DFT results

AgCoS2 (silver cobalt sulfide) (R-3m)
functional: GGA-PBEsol
net magnetic moment: 0.0 μB per atom

CrNp2VO6 (P21/c)
functional: r2SCAN meta-GGA
net magnetic moment: 0.7 μB per atom

Si(CN)Cl3 (R3m)
functional: r2SCAN+D4
net magnetic moment: 0.0 μB per atom

CsCl-type TaW
functional: GGA-PBE
net magnetic moment: 0.0 μB per atom

Co2TeO6 (P312)
functional: r2SCAN+rVV10
remark: the magnetic order is undecided
net magnetic moment: 0.4 μB per atom

SrAlPbH (strontium aluminum lead hydride) (P-3m1)
functional: r2SCANh
net magnetic moment: 0.0 μB per atom

Rb2Pt3O8 (rubidium platinum oxide) (C2/m)
functional: r2SCAN meta-GGA
remark: the magnetic order is undecided
net magnetic moment: 0.0 μB per atom

LiDyTe2 (P2/m)
functional: r2SCAN+rVV10
remark: 4f moments left out
net magnetic moment: 0.0 μB per atom

SnF4 (tin fluoride) (I4/mmm)
functional: GGA-PBE
net magnetic moment: 0.0 μB per atom

Li2Se (lithium selenide) (Pnma)
functional: r2SCAN meta-GGA
net magnetic moment: 0.0 μB per atom

K2WTcO6 (potassium tungsten technetium oxide) (Fm-3m)
functional: r2SCAN meta-GGA
net magnetic moment: 0.0 μB per atom

Eu2SBr2 (P-3m1)
functional: r2SCAN+rVV10
remark: the magnetic order is undecided
net magnetic moment: 2.8 μB per atom

LiTbCu2P2 (lithium terbium copper phosphide) (P-3m1)
functional: r2SCAN meta-GGA
remark: 4f moments left out
net magnetic moment: 0.0 μB per atom

Gd2RhAs2 (gadolinium rhodium arsenide) (P6_3/mmc)
functional: r2SCAN meta-GGA
net magnetic moment: 0.0 μB per atom

La2ZnCoO6 (lanthanum zinc cobalt oxide) (R-3)
functional: r2SCAN meta-GGA
net magnetic moment: 0.0 μB per atom

Cs3Pb3Bi (R3c)
functional: r2SCAN meta-GGA
net magnetic moment: 0.0 μB per atom

MnPdGa4 intermetallic (F222)
functional: r2SCAN meta-GGA
net magnetic moment: 0.0 μB per atom

HoZrS2 (holmium zirconium sulfide) (R-3m)
functional: GGA-PBE
remark: 4f moments left out
net magnetic moment: 0.0 μB per atom

Sr4Fe3SnO12 (strontium iron tin oxide) (Im-3)
functional: GGA-PBE
net magnetic moment: 0.6 μB per atom

Y7Pt8As5 (yttrium platinum arsenide) (P4/mmm)
functional: r2SCAN meta-GGA
net magnetic moment: 0.0 μB per atom

ReBr4 (rhenium bromide) (Cmmm)
functional: r2SCAN+rVV10
net magnetic moment: 0.0 μB per atom

LaNiIr4 intermetallic (Ima2)
functional: r2SCAN meta-GGA
net magnetic moment: 0.0 μB per atom

LaZrSn intermetallic (I4/mmm)
functional: GGA-PBE
net magnetic moment: 0.3 μB per atom

Tb2Rh3Cu intermetallic (R-3m)
functional: r2SCAN meta-GGA
remark: 4f moments left out
net magnetic moment: 0.0 μB per atom

SiP2 (P-42m)
functional: r2SCAN+rVV10
net magnetic moment: 0.0 μB per atom

inverse Heusler Mn2CoSi (F-43m)
functional: r2SCAN+rVV10
net magnetic moment: 0.8 μB per atom

CaFeH4 (calcium iron hydride) (Cmcm)
functional: GGA-PBEsol
remark: the magnetic order is undecided
net magnetic moment: 0.0 μB per atom

Lu2Be2O5 (C2/c)
functional: HSE06 hybrid DFT
net magnetic moment: 0.0 μB per atom

MgRhH (magnesium rhodium hydride) (P4/mmm)
functional: r2SCAN meta-GGA
net magnetic moment: 0.0 μB per atom

NaV2O4 (sodium vanadium oxide) (P2_1/m)
functional: r2SCAN+U
remark: the magnetic order is undecided
net magnetic moment: 0.4 μB per atom

ZnBeSe2 (P-4m2)
functional: r2SCANh
net magnetic moment: 0.0 μB per atom

NiMnS2 (nickel manganese sulfide) (Pmma)
functional: r2SCAN meta-GGA
net magnetic moment: 0.0 μB per atom